{"compound": "Ba6Ag5", "space_group": "Immm", "method": "r2SCAN meta-GGA", "bulk modulus [GPa]": 22}
{"compound": "barium phosphide (BaP3)", "space_group": "C2/m, no. 12", "method": "r2SCAN+rVV10", "bulk modulus [GPa]": 48}
{"compound": "strontium rhodium zinc boride (SrRh2Zn2B)", "space_group": "P4/mmm, no. 123", "method": "r2SCAN meta-GGA", "bulk modulus [GPa]": 110}
{"compound": "silver titanium oxide (AgTiO3)", "space_group": "P-1, no. 2", "method": "r2SCAN meta-GGA", "bulk modulus [GPa]": 113}
{"compound": "intermetallic TaFe4Pd", "space_group": "F-43m, no. 216", "method": "r2SCAN meta-GGA", "bulk modulus [GPa]": 198}
{"compound": "intermetallic HoCu4Cd", "space_group": "F-43m, no. 216", "method": "r2SCAN meta-GGA", "bulk modulus [GPa]": 117}
{"compound": "Zr2GeTe", "space_group": "R3m, no. 160", "method": "r2SCAN meta-GGA", "bulk modulus [GPa]": 102}
{"compound": "vanadium manganese cobalt silicide (VMnCo4Si2)", "space_group": "R-3m, no. 166", "method": "r2SCAN meta-GGA", "bulk modulus [GPa]": 232}
{"compound": "strontium platinum silicide (Sr3Pt2Si4)", "space_group": "C2/m, no. 12", "method": "r2SCAN meta-GGA", "bulk modulus [GPa]": 78}
{"compound": "scandium silicide (Sc5Si6)", "space_group": "Cmmm, no. 65", "method": "r2SCAN meta-GGA", "bulk modulus [GPa]": 106}
{"compound": "intermetallic VPd5Al", "space_group": "P4/mmm, no. 123", "method": "r2SCAN meta-GGA", "bulk modulus [GPa]": 163}
{"compound": "SrRh6GeAs3", "space_group": "P-6m2, no. 187", "method": "r2SCAN meta-GGA", "bulk modulus [GPa]": 180}
{"compound": "Ca3Cu8", "space_group": "Im-3m", "method": "r2SCAN meta-GGA", "bulk modulus [GPa]": 72}
{"compound": "intermetallic Hf3Zr3IrBi2", "space_group": "P-62m, no. 189", "method": "r2SCAN meta-GGA", "bulk modulus [GPa]": 121}
{"compound": "K3GeSe3", "space_group": "C2/m, no. 12", "method": "r2SCAN+rVV10", "bulk modulus [GPa]": 22}
{"compound": "Nb3Bi", "space_group": "Pm-3n", "method": "r2SCAN meta-GGA", "bulk modulus [GPa]": 168}
{"compound": "Y6PtS5", "space_group": "C2/m", "method": "r2SCAN meta-GGA", "bulk modulus [GPa]": 85}
{"compound": "barium bismuth manganese oxide (Ba3Bi2MnO9)", "space_group": "P-3m1, no. 164", "method": "r2SCAN+U", "bulk modulus [GPa]": 129}
{"compound": "rubidium calcium bismuth oxide (Rb3Ca2BiO6)", "space_group": "C2/m, no. 12", "method": "r2SCAN meta-GGA", "bulk modulus [GPa]": 74}
{"compound": "niobium molybdenum nitride (NbMoN)", "space_group": "P4/nmm, no. 129", "method": "r2SCAN meta-GGA", "bulk modulus [GPa]": 304}
{"compound": "Zr2TaSe6", "space_group": "C2/m", "method": "r2SCAN+rVV10", "bulk modulus [GPa]": 36}
{"compound": "SrZr3O4F6", "space_group": "Fm-3m", "method": "r2SCAN meta-GGA", "bulk modulus [GPa]": 170}
{"compound": "gadolinium chromate(V) (GdCrO4)", "space_group": "I4122, no. 98", "method": "r2SCAN+U", "bulk modulus [GPa]": 133}
{"compound": "strontium aluminum fluoride (SrAlF5)", "space_group": "P21/c, no. 14", "method": "r2SCAN meta-GGA", "bulk modulus [GPa]": 72}